DFT results

Compound, System, Method, Remark, "Upper-bound log10 k(p→∞) at 200 °C, with k in s⁻¹", "Upper-bound log10 k(p→∞) at 300 °C, with k in s⁻¹", "Upper-bound log10 k(p→∞) at 400 °C, with k in s⁻¹"
gas-phase reaction SnF(OH)3 → Sn(OH)3 + F, -, a collision-limit estimate on ωB97M-V//PBE0-D3(BJ), not checked against measurements, -34.9, -25.9, -19.6
gas-phase reaction SnH2 → SnH + H, -, a collision-limit estimate on ωB97M(2)//PBE0-D3(BJ), not checked against measurements; spin-orbit coupling is treated only roughly, -12.1, -7.2, -3.8
gas-phase reaction Sn(OMe)4 → Sn(OMe)3 + OMe, -, a collision-limit estimate on r2SCAN-D4//PBE0-D3(BJ), not checked against measurements, -10.1, -5.0, -1.4
gas-phase reaction SiMe2F2 → SiMe2F + F, -, a collision-limit estimate on PBE0-D3(BJ), not checked against measurements, -54.3, -41.8, -32.9
gas-phase reaction Ga(OH) → Ga + OH, -, a collision-limit estimate on PBE0-D3(BJ), not checked against measurements, -33.3, -24.7, -18.7
the gas-phase reaction [InH2(OEt)]2 → 2 InH2(OEt), -, a collision-limit estimate on PBE0-D3(BJ), not checked against measurements, -2.0, 1.9, 4.6
gas-phase reaction Zn(EtCp)2 → Zn(EtCp) + EtCp, -, a collision-limit estimate on ωB97M-V//PBE0-D3(BJ), not checked against measurements, -6.6, -1.8, 1.5
the gas-phase reaction [AlH2(NEtMe)]2 → 2 AlH2(NEtMe), -, a collision-limit estimate on PBE0-D3(BJ), not checked against measurements, -4.9, -0.4, 2.7
gas-phase reaction ZrF3 → ZrF2 + F, -, a collision-limit estimate on CCSD(T)//PBE0-D3(BJ), not checked against measurements; a ground state's spin is unsure, -57.2, -44.3, -35.1
gas-phase reaction Bi(SiH3)Cl2 → BiCl2 + SiH3, -, a collision-limit estimate on CCSD(T)//PBE0-D3(BJ), not checked against measurements, -3.9, -0.1, 2.5
gas-phase reaction [Pb(NEtMe)2]2 → 2 Pb(NEtMe)2, -, a collision-limit estimate on ωB97M(2)//PBE0-D3(BJ), not checked against measurements, 4.7, 7.4, 9.2
gas-phase reaction [Ag(NEtMe)]2 → 2 Ag(NEtMe), -, a collision-limit estimate on ωB97M-V//PBE0-D3(BJ), not checked against measurements, -3.1, 1.0, 3.9
gas-phase reaction ScCp2Br → ScCp2 + Br, -, a collision-limit estimate on CCSD(T)//PBE0-D3(BJ), not checked against measurements, -31.1, -22.8, -16.9
the gas-phase reaction Ti(NHMe)4 → Ti(NHMe)3 + NHMe, -, a collision-limit estimate on CCSD(T)//PBE0-D3(BJ), not checked against measurements, -20.1, -13.3, -8.6
the gas-phase reaction Al(guan)3 → Al(guan)2 + guan, "guan: N,N'-diisopropyl-2-dimethylamidoguanidinato", a collision-limit estimate on r2SCAN-D4//PBE0-D3(BJ), not checked against measurements, -20.3, -12.8, -7.6
gas-phase reaction VO(NMe2)3 → VO(NMe2)2 + NMe2, -, a collision-limit estimate on ωB97M(2)//PBE0-D3(BJ), not checked against measurements, -13.9, -8.0, -3.8